Calculated properties

formula & space group & theory & volume [Å³/atom] \\
\hline
orthorhombic Ti₃NiPd₂Ge₃ & Amm2 & MACE-MPA-0 (machine-learned potential) & 15.2 \\
tetragonal TiGeO₄ & I4̄m2 & r²SCAN & 11.0 \\